Computed values

Crystal	Case	Theory	Remark	Result
a-In–Ga–Zn–O with cation ratio In:Ga:Zn = 2:1:3	Zn atom (bonded to 4 O; to 5 O without the defect; 2.10 Å from the defect) at an O vacancy (charge +2; the missing O was bonded to 1 In, 1 Ga and 2 Zn; nearest metals Zn at 2.1 Å, Zn at 2.3 Å, In at 2.4 Å, Ga at 2.4 Å and Zn at 3.3 Å)	r²SCAN	such values missed their lab check; a learned potential made the glass	electric quadrupole interaction constant C_Q(⁶⁷Zn) 24.8 MHz; quadrupolar asymmetry 0.68
amorphous gallium zinc oxide with an atomic Ga:Zn ratio of 1:2	Zn atom (bonded to 4 O; 3.96 Å from the defect) at interstitial H (charge +1; as a hydroxyl; nearest metals Zn at 2.2 Å, Ga at 2.5 Å, Zn at 2.5 Å, Zn at 2.9 Å and Ga at 3.0 Å)	LAK on r2SCAN geometries	such values missed their lab check; a learned potential made the glass; the sign means little, as η is near 1	electric quadrupole interaction constant C_Q(⁶⁷Zn) 11.4 MHz
amorphous indium zinc oxide with an atomic In:Zn ratio of 1:2	Zn atom (bonded to 5 O at 1.94 to 2.15 Å), defect-free, quenched sample 7	LAK on r2SCAN geometries	such values missed their lab check; a learned potential made the glass	electric quadrupole interaction constant C_Q(⁶⁷Zn) -8.8 MHz
amorphous gallium zinc oxide with an atomic Ga:Zn ratio of 2:1	Zn atom (bonded to 4 O at 1.89 to 2.00 Å), defect-free, quenched sample 8	r2SCAN with semicore states	such values missed their lab check; a learned potential made the glass; the sign means little, as η is near 1	electric quadrupole interaction constant C_Q(⁶⁷Zn) 20.8 MHz
melt-quenched amorphous InGaZnO4 (quench rate 270 K/ps)	Zn atom (bonded to 3 O and 1 H; to 4 O without the defect; 1.73 Å from the defect) at an O vacancy holding one H (charge -1; as H on metal; the missing O was bonded to 1 In, 1 Ga and 2 Zn; nearest metals Ga at 1.7 Å, Zn at 1.9 Å, In at 2.1 Å, Zn at 2.2 Å and Zn at 3.4 Å)	r²SCAN	such values missed their lab check; a learned potential made the glass; metals trap two of the electrons, and in HSE06 such forms are almost never as stable as charge +1	electric quadrupole interaction constant C_Q(⁶⁷Zn) 31.2 MHz; quadrupolar asymmetry 0.54
amorphous Ga-Zn oxide (Ga:Zn = 1:5)	Zn atom (bonded to 4 O and 1 H; to 4 O without the defect; 1.68 Å from the defect) at interstitial H (charge -1; as H on metal; nearest metals Zn at 1.7 Å, Zn at 1.7 Å, Ga at 2.9 Å, Zn at 3.2 Å and Zn at 3.2 Å)	LAK on r2SCAN geometries	such values missed their lab check; a learned potential made the glass; usually not the lowest form at this charge	electric quadrupole interaction constant C_Q(⁶⁷Zn) -15.0 MHz
amorphous indium zinc oxide with an atomic In:Zn ratio of 1:1	Zn atom (bonded to 4 O; 3.39 Å from the defect) at an O vacancy (charge +2; the missing O was bonded to 2 In and 2 Zn; nearest metals Zn at 2.1 Å, Zn at 2.2 Å, In at 2.3 Å, In at 2.8 Å and In at 3.3 Å)	r²SCAN	such values missed their lab check; a learned potential made the glass	electric quadrupole interaction constant C_Q(⁶⁷Zn) 17.1 MHz; quadrupolar asymmetry 0.28
a-In–Ga–Zn–O with cation ratio In:Ga:Zn = 5:1:3	Zn atom (neighbours O at 1.93, 1.94 and 1.96 Å; H at 1.70 Å; nearest metal In at 2.96 Å; 1.7 Å from the defect) at interstitial H (charge -1; as H on metal; nearest metals Zn at 1.7 Å, In at 1.9 Å, Zn at 2.5 Å, Ga at 2.9 Å and In at 3.2 Å)	LAK on r2SCAN geometries	such values missed their lab check; a learned potential made the glass; usually not the lowest form at this charge	electric quadrupole interaction constant C_Q(⁶⁷Zn) 19.2 MHz; quadrupolar asymmetry 0.33
amorphous In-Ga-Zn oxide (In:Ga:Zn = 1:3:6)	Zn atom (bonded to 4 O; 3.63 Å from the defect) at interstitial H (charge -1; as a hydroxyl; nearest metals Zn at 2.4 Å, Ga at 2.4 Å, Zn at 2.5 Å, Zn at 2.6 Å and Ga at 2.6 Å)	LAK on r2SCAN geometries	such values missed their lab check; a learned potential made the glass; metals trap two of the electrons, and in HSE06 such forms are almost never as stable as charge +1; includes a lasting rearrangement of the glass	electric quadrupole interaction constant C_Q(⁶⁷Zn) -14.6 MHz
amorphous Ga-Zn oxide (Ga:Zn = 1:1)	Zn atom (bonded to 4 O; 3.71 Å from the defect) at an O vacancy with one H 2.2 Å away (charge -1; as H on metal; the missing O was bonded to 1 Ga and 3 Zn; the metals nearest to the vacant site are Zn at 1.5 Å, Zn at 1.9 Å, Zn at 2.1 Å, Ga at 2.3 Å and Ga at 3.4 Å)	LAK on r2SCAN geometries	such values missed their lab check; a learned potential made the glass; the structure isn't a minimum in HSE06; metals trap two of the electrons; the sign means little, as η is near 1	electric quadrupole interaction constant C_Q(⁶⁷Zn) 13.7 MHz
amorphous indium zinc oxide with an atomic In:Zn ratio of 1:5	Zn atom (bonded to 4 O; 3.84 Å from the defect) at interstitial H (charge +1; as a hydroxyl; nearest metals Zn at 2.4 Å, Zn at 2.4 Å, Zn at 2.5 Å, Zn at 2.8 Å and Zn at 2.8 Å)	HSE06 on r2SCAN geometries	such values missed their lab check; a learned potential made the glass	electric quadrupole interaction constant C_Q(⁶⁷Zn) -12.5 MHz
amorphous In-Zn oxide (In:Zn = 1:3)	Zn atom (bonded to 4 O; 3.27 Å from the defect) at an O vacancy (charge +2; the missing O was bonded to 4 Zn; nearest metals Zn at 1.8 Å, Zn at 1.9 Å, Zn at 2.0 Å, Zn at 2.1 Å and Zn at 3.0 Å)	HSE06 on r2SCAN geometries	such values missed their lab check; a learned potential made the glass; the sign means little, as η is near 1	electric quadrupole interaction constant C_Q(⁶⁷Zn) -9.0 MHz